Simulation summary

ordered CdS0.6Se0.4(1 0 0) surface (space group Immm), 3.9 Å thin film
functional: r2SCAN
nearest-neighbor distance averaged over all atoms: 2.513 Å
film thickness measured between the outermost atomic centers: 5.789 Å
smallest interatomic separation: 2.478 Å

Au2In3, (0001) film, about 13 Å thick, with Cu for the outermost In
functional: PBEsol
nearest-neighbor distance averaged over all atoms: 2.667 Å
distance between the outermost atomic planes: 9.265 Å
nearest-neighbor distance between a substituted site and the rest of the film: 2.577 Å

barium cadmium bismuth fluoride BaCdBiF, (100)-oriented slab, thickness: approx. 9 Å, indexing: ordered cell, substitution: Sb for outermost Bi
functional: PBEsol
nearest-neighbor distance averaged over all atoms: 2.684 Å
distance between the outermost atomic planes: 7.067 Å
nearest-neighbor distance between a substituted site and the rest of the film: 2.764 Å

Ru-Ni-Cu compound RuNi2Cu (space group R3m), (11-20)-oriented surface, 7.7 Å thin film
functional: r2SCAN
nearest-neighbor distance averaged over all atoms: 2.407 Å
film thickness measured between the outermost atomic centers: 6.402 Å
smallest interatomic separation: 2.327 Å

Heusler MnPd2Sn(1 1 0) surface, 4.5 Å thin film
functional: r2SCAN
nearest-neighbor distance averaged over all atoms: 2.662 Å
film thickness measured between the outermost atomic centers: 2.472 Å
smallest interatomic separation: 2.638 Å

zirconium tritelluride (space group P21/m), free-standing 2D crystal, 1L
functional: r2SCAN+D3(BJ)
nearest-neighbor distance averaged over all atoms: 2.882 Å
distance between the outermost atomic planes: 6.755 Å
lattice parameter along the a axis: 3.942 Å
b: 5.936 Å

niobium ruthenium telluride Nb2RuTe4, (110)-oriented slab, thickness: approx. 11 Å, indexing: ordered cell, substitution: Se for outermost Te
functional: PBEsol
nearest-neighbor distance averaged over all atoms: 2.612 Å
distance between the outermost atomic planes: 9.303 Å
nearest-neighbor distance between a substituted site and the rest of the film: 2.474 Å

WMo4S5Se5 (space group Cm), free-standing 2D crystal, 1L
functional: r2SCAN+D3(BJ)
nearest-neighbor distance averaged over all atoms: 2.439 Å
distance between the outermost atomic planes: 3.414 Å
lattice parameter along the a axis: 3.240 Å
b: 28.00 Å

Hf-Ru-Pd compound Hf3RuPd2, (110)-oriented slab, about 9 Å thick, with platinum in place of the outermost palladium
functional: PBEsol
nearest-neighbor distance averaged over all atoms: 2.711 Å
distance between the outermost atomic planes: 6.977 Å
nearest-neighbor distance between a substituted site and the rest of the film: 2.669 Å

Na2Fe2OSe2(1 0 0) surface (space group I4/mmm), 4.0 Å thin film
functional: PBEsol
nearest-neighbor distance averaged over all atoms: 2.306 Å
film thickness measured between the outermost atomic centers: 2.420 Å
smallest interatomic separation: 1.999 Å

ordered Ta0.6Nb0.4C(0 0 1) surface (space group Immm), 15.7 Å thin film
functional: r2SCAN
nearest-neighbor distance averaged over all atoms: 2.186 Å
film thickness measured between the outermost atomic centers: 14.24 Å
smallest interatomic separation: 2.089 Å

V-Pt compound VPt4 (space group I4/m), (1 1 0)-oriented surface, 4.3 Å thin film
functional: r2SCAN
nearest-neighbor distance averaged over all atoms: 2.596 Å
film thickness measured between the outermost atomic centers: 3.120 Å
smallest interatomic separation: 2.572 Å

Zn2ZrGe2 (space group Cmcm), (110) surface, 11.2 Å film
functional: r2SCAN
nearest-neighbor distance averaged over all atoms: 2.626 Å
film thickness measured between the outermost atomic centers: 10.88 Å
smallest interatomic separation: 2.474 Å

La-Rh compound La2Rh (space group R-3m), (11-20)-oriented surface, 8.5 Å thin film
functional: r2SCAN
nearest-neighbor distance averaged over all atoms: 2.741 Å
film thickness measured between the outermost atomic centers: 6.135 Å
smallest interatomic separation: 2.718 Å

hafnium gallium nitride Hf2GaN (space group R-3m), (11-20)-oriented surface, 9.5 Å thin film
functional: r2SCAN
nearest-neighbor distance averaged over all atoms: 2.332 Å
film thickness measured between the outermost atomic centers: 7.925 Å
smallest interatomic separation: 2.115 Å

ordered Ta0.5Nb0.5W2(11-20) surface (space group P-3m1), 4.5 Å thin film
functional: r2SCAN
nearest-neighbor distance averaged over all atoms: 2.614 Å
film thickness measured between the outermost atomic centers: 2.407 Å
smallest interatomic separation: 2.578 Å

YCo2BGe(1 0 0) surface (space group I4mm), 7.4 Å thin film
functional: r2SCAN
nearest-neighbor distance averaged over all atoms: 2.149 Å
film thickness measured between the outermost atomic centers: 5.840 Å
smallest interatomic separation: 1.897 Å

Np2Pt2In (space group P4/mbm), (100) surface, 3.8 Å film
functional: PBEsol
remark: not the ground state
nearest-neighbor distance averaged over all atoms: 2.741 Å
film thickness measured between the outermost atomic centers: 2.179 Å
smallest interatomic separation: 2.726 Å

BaIr4Ge6 (space group I-42m), (001) surface, 9.0 Å film
functional: r2SCAN
nearest-neighbor distance averaged over all atoms: 2.524 Å
film thickness measured between the outermost atomic centers: 8.238 Å
smallest interatomic separation: 2.374 Å

V4AlC2P(11-20) surface (space group P-6m2), 7.4 Å thin film
functional: r2SCAN
nearest-neighbor distance averaged over all atoms: 2.096 Å
film thickness measured between the outermost atomic centers: 6.783 Å
smallest interatomic separation: 1.916 Å

Sr4SnP (space group P4/mmm), (101) surface, 4.4 Å film
functional: r2SCAN
nearest-neighbor distance averaged over all atoms: 3.267 Å
film thickness measured between the outermost atomic centers: 2.456 Å
smallest interatomic separation: 3.202 Å

Ru-Pt-Ni compound Ru2PtNi (space group R3m), (11-20)-oriented surface, 5.3 Å thin film
functional: r2SCAN
nearest-neighbor distance averaged over all atoms: 2.474 Å
film thickness measured between the outermost atomic centers: 4.018 Å
smallest interatomic separation: 2.386 Å

Y-Rh-Pd-Zn compound YRhPdZn (space group F-43m), (1 1 0)-oriented surface, 4.5 Å thin film
functional: r2SCAN
nearest-neighbor distance averaged over all atoms: 2.623 Å
film thickness measured between the outermost atomic centers: 2.849 Å
smallest interatomic separation: 2.583 Å

Ti2CF2 (space group P-3m1), sheet, 3 layers
functional: r2SCAN+D3(BJ)
nearest-neighbor distance averaged over all atoms: 2.108 Å
distance between the outermost atomic planes: 18.62 Å
mean interlayer spacing ⟨d⟩: 6.942 Å

Rb2GeClBr3(1 0 0) surface (space group Immm), 10.3 Å thin film
functional: HSE06
nearest-neighbor distance averaged over all atoms: 2.846 Å
film thickness measured between the outermost atomic centers: 8.294 Å
smallest interatomic separation: 2.366 Å

Co-Pt-Ni compound Co4PtNi8 (space group C2/m), (1 1 0)-oriented surface, 9.6 Å thin film
functional: r2SCAN
nearest-neighbor distance averaged over all atoms: 2.396 Å
film thickness measured between the outermost atomic centers: 8.979 Å
smallest interatomic separation: 2.318 Å

Al2SiTe(1 1 0) surface (space group I-42d), 18.9 Å thin film
functional: HSE06
nearest-neighbor distance averaged over all atoms: 2.494 Å
film thickness measured between the outermost atomic centers: 17.56 Å
smallest interatomic separation: 2.384 Å

Ca-Pt-Sn compound Ca2Pt2Sn (space group Immm), (1 0 0)-oriented surface, 4.4 Å thin film
functional: r2SCAN
nearest-neighbor distance averaged over all atoms: 2.712 Å
film thickness measured between the outermost atomic centers: 3.362 Å
smallest interatomic separation: 2.583 Å

Cu2HgSiS3Se(0 1 0) surface (space group Cm), 15.5 Å thin film
functional: HSE06
nearest-neighbor distance averaged over all atoms: 2.241 Å
film thickness measured between the outermost atomic centers: 15.52 Å
smallest interatomic separation: 2.060 Å

Mg-Sc-Cu compound MgScCu2 (space group Fm-3m), (1 1 0)-oriented surface, 4.5 Å thin film
functional: r2SCAN
nearest-neighbor distance averaged over all atoms: 2.584 Å
film thickness measured between the outermost atomic centers: 2.533 Å
smallest interatomic separation: 2.577 Å

Ba-Rh-In compound BaRh2In (space group P63/mmc), (10-10)-oriented surface, 8.0 Å thin film
functional: r2SCAN
nearest-neighbor distance averaged over all atoms: 2.657 Å
film thickness measured between the outermost atomic centers: 7.008 Å
smallest interatomic separation: 2.593 Å

Zr-Ru-Ga compound Zr2RuGa3 (space group P63/mmc), (10-10)-oriented surface, 4.5 Å thin film
functional: r2SCAN
nearest-neighbor distance averaged over all atoms: 2.692 Å
film thickness measured between the outermost atomic centers: 3.196 Å
smallest interatomic separation: 2.553 Å